Computed values

Within r2SCAN on r2SCAN+rVV10 geometries, an F atom (bonded to O of the surface) of reacted F2 (split into F (on Si) and FHO (with OH from the slab, with no bond to the surface)) on non-crystalline SiO$_2$ carrying 4.1 OH per nm² of surface (coverage 0.69 per nm²) (remark: one small patch, and a learned potential made the glass; the surface is metastable, as it has a lower form; other products may be lower) is found to have a Bader charge of F (ground state) of -0.20 e. Within r2SCAN on r2SCAN+rVV10 geometries, an F atom (bonded to Hf of the surface; F-surface Hf 2.03 Å) of reacted NF3 (split into NO (with O from the slab, with no bond to the surface) and 3 × F (on Hf)) on bare monoclinic HfO2(-111) (coverage 0.76 per nm²) (remark: other products may be lower) is found to have a Bader charge of F (ground state) of -0.66 e, a Bader charge of F (with the core hole, counting its charge) of 0.01 e and an adsorbate's gain of Bader electrons with the core hole (which overstates the charge transfer) of 0.36. Within r2SCAN on r2SCAN+rVV10 geometries, an F atom (in HF, which has no bond to the surface; bonded to H; donating an H bond to O) of reacted SF4 (split into F2OS (with O from the slab, with no bond to the surface), HF (with H from the slab, with no bond to the surface) and F (on Al)) on amorphous Al2O3 with 7.2 OH per nm² (coverage 0.90 per nm²) (remark: one small patch, and a learned potential made the glass; the surface is metastable, as it has a lower form; other products may be lower) is found to have a Bader charge of F (ground state) of -0.81 e, a Bader charge of F (with the core hole, counting its charge) of -0.01 e and an adsorbate's gain of Bader electrons with the core hole (which overstates the charge transfer) of 0.14.